DFT results

Compound & System & Method & Remark & log10 of the net rate per site in s⁻¹ at 150 °C, for this reaction in the absence of competing ones & log10 of the net rate per site in s⁻¹ at 250 °C, for this reaction in the absence of competing ones & log10 of the net rate per site in s⁻¹ at 350 °C, for this reaction in the absence of competing ones \\
\hline
a-SiO$_{2}$ (4.1 OH/nm²) & reaction O-H* + Ru(tmm)(CO)3 → O-Ru(CO)3(tmm·H)* (Ru(tmm)(CO)3 = tricarbonyl(trimethylenemethane)ruthenium) at a full inhibitor layer of trimethoxy(propyl)silane (bound by Si(nPr)(OMe)3 + H* → SiC5H13O2* + CH4O; 2.8 per nm²), 1.45 nm² cell, gas at 10 Pa & transition-state theory on ωB97M-V//r2SCAN+rVV10 & not checked against measurements; an upper limit; from a constrained structure, not a true saddle; one patch of a glass that a learned potential made; the final products' energy is unknown; the slab has a lower form; the true top may be higher; with estimated vibrations & -20.6 & -17.0 & -14.5 \\